{"compound": "H-terminated Si(110) (apart from the reaction site)", "system": "band of the antisymmetric deformation of SiH3 bonded to Si (2 modes per cell) at the reacting site after the step SiH3Cl(g) → SiH3* + Cl* (at two bonded surface atoms (bare Si and bare Si)), cell area 1.3 nm²", "method": "GGA-PBEsol", "remark": "not checked against measurements; the product may have lower forms; rough, from few k-points", "sum of the two in-plane components of the infrared intensity per cell [km/mol]": 150}
{"compound": "α-cristobalite SiO2(101) slab bearing 4.9 single silanols (≡Si-OH) per square nanometer of surface", "system": "band of the torsion of OH bonded to Si (the higher in wavenumber of 2 such; one mode per cell) at the reacting site after the step O-Hf(C5H5)(NMe2)2* → O-HfH(C5H5)(NMe2)* + MeN=CH2 (earlier: HfCp(NMe2)3 binds at O-H and loses NMe2 as HNMe2), cell area 1.6 nm²", "method": "r²SCAN+rVV10", "remark": "not checked against measurements; the product may have lower forms; less sure, as it couples to atoms that were held", "infrared intensity I⊥ (per cell, field perpendicular to the surface plane) [km/mol]": 3.2}